Task: estimate the LAK result for neutral Fᵢ in ordered Ge₀.₅Si₀.₅O₂ in P2₁ (24-atom simulation cell, with respect to the elemental phases) (remark: doubtful: it includes the strain energy of another functional's geometry).
Answer: defect formation enthalpy ΔHf 0.10 eV

Q: What does PBE give for neutral V_Si (site 4 of 7) in Ge₅Si₇ in P3m1 (Si-rich environment, 48 atoms per supercell)?
A: The defect formation enthalpy ΔHf is 2.97 eV.

Task: estimate the PBE result for AlInO₃ in C2/m.
Answer: V/N 12.2 Å³/atom

Q: What does PET-OMAD-S (machine-learned potential) give for neutral V_Hf in ordered Hf₀.₅Ti₀.₅Se₂ in P3̄m1 (24-atom simulation cell, with respect to the elemental phases) (remark: doubtful: it includes the strain energy of another functional's geometry)?
A: The defect formation enthalpy ΔHf is 6.66 eV.

Task: estimate the PBEsol result for AlNdO₃ in R3̄c.
Answer: E_form -3.37 eV/atom
In the lab, it shows a formation enthalpy of -1794.1 kJ/mol (perovskite, 298 K).

Q: What does r2SCAN+D3(BJ)-ATM give for the (100) surface of NbSiAs in P4/nmm (8.7 Å film)?
A: The E_surf is 2.23 J/m2.

Task: estimate the r²SCAN result for neutral V_O (site 3 of 4) in InScSi₂O₇ in C2 (33-atom simulation cell, with respect to the elemental phases).
Answer: defect formation enthalpy ΔHf 5.67 eV

Task: estimate the PBEsol result for the (110) AgCo₂ surface in I4/mmm (thickness t = 9.4 Å).
Answer: electron work function 4.68 eV

Q: What does PBE+D3(BJ) give for the (001) fcc Cu surface (thickness t = 10.7 Å)?
A: The E_surf is 2.36 J/m2.
In experiments on Cu (Fm-3m), the mean surface energy is 1.72 J/m² (polycrystal).

Q: What does r²SCAN give for a 2D slab of VTaSnS₆ in P312 (number of layers: 2)?
A: The average DOS within approximately ±0.2 eV of the Fermi level is 0.528 states/eV per atom, the spin polarization near the Fermi level is 65.08 % and the largest on-site spin moment is 1.669 μB.

Task: estimate the PBEsol result for neutral Hfᵢ in ordered Hf₀.₇₅Zr₀.₂₅O₂ in Amm2 (24-atom host supercell).
Answer: maximum displacement of a host atom from its unrelaxed position 0.223 Å

Q: What does PET-OMat-S (machine-learned potential) give for the (100) Ni₆Pt surface in C2/m (thickness t = 14.9 Å)?
A: The E_surf is 2.38 J/m2.